First-principles data

AlTeI in Pnma by DFT-HSE06 -> theoretical band gap 3.08 eV